[DD-PBE0 on HSE06 geometries] HfZrO4 (Pc), La on Hf's site next to N on O's site, polar orthorhombic phase, Hf and Zr in alternate (001) planes, charge +1, spin 1/2, on the O site with 2 Hf and 2 Zr at a mean 2.19 Å, about C1 symmetry, nucleus: Zr with 7 O at 2.00 to 2.38 Å and 1 N at 2.15 Å, 2.15 Å from the atom with the most spin (remark: this charge is never the stable one; the isotropic part lacks core polarization): axial hyperfine parameter b of ⁹¹Zr (defined by A∥ = a + 2b) = -0.48 MHz